According to GGA-PBEsol, Au3TaS3Te (R3m) has an elastic Debye temperature of 178.0 K.
At the GGA-PBEsol level, CdHg3S4 (R3m) (+2.4% uniaxial strain along [1-100], other dimensions held) shows an energy relative to the unstrained cell of 3.721 meV/atom and a uniaxial stress, positive in tension of 2.083 GPa.
According to HSEsol+SOC, KrF2 (P42/mnm) (pressure: 4 GPa) has a calculated band gap of 4.46 eV.
At the r²SCAN level, Hf3Pt2NiAl3 (P-62m) ([0001] axis strained by +2.4%, remaining dimensions unchanged) shows a calculated band gap of 0.00 eV.
At the revTPSS level, SrAuO2 (Cmmm) shows a density of states within about 0.2 eV of the Fermi level of 0.064 states/eV per atom.
At the PET-MAD-S 1.6 (machine-learned potential) level, CuAsN2 (Fdd2) (I-4 order) shows an energy relative to the I-42d order of 0.000 meV/atom.
According to HSE, AuCoS2 (R-3m) has a calculated band gap of 1.26 eV.
According to PET-MAD-S 1.6 (machine-learned potential), Zn2Si2PSb2As (P1) (P1 site ordering, fraction of unlike pairs = 50%) has a bulk modulus of 62 GPa.
At the SCAN level, CuBSeS (P-4) shows a hole mass (harmonic mean over directions) of 0.649 m_e.
According to rev-vdW-DF2, W2VSe6 (Cm) has a volume of 20.2 Å³ per atom.
At the GFN1-xTB (tight binding) level, Sn3Si5 (Pmm2) shows a bulk modulus of 75 GPa.
At the vdW-DF2 level, Heusler NbCo2Al (Fm-3m) ([001] axis strained by -1.5%, remaining dimensions unchanged) shows a net moment of 0.50 μB per atom. Measurements on unstrained NbCo2Al (L2_1, Fm-3m) find a saturation moment per atom of 0.338 μB.
According to SevenNet-0 (machine-learned potential), Ba2Pd4Zn3Ga (P-4m2) (remark: without LO-TO splitting) has a top optical phonon of 152 cm⁻¹.
At the CAM-B3LYP level, NaAgRuCl6 (P312) shows a largest spin moment on one atom of 1.643 μB.
According to r²SCAN, CaYAg2Ga4 (Amm2) (-1.5% uniaxial strain along [100]) has a longest distance from Y to its first shell of neighbours of 3.827 Å and a mean transverse strain of 0.390 %.
According to HSE, Ca2TaO4 (I4/mmm) has an energy of formation of -2.81 eV per atom.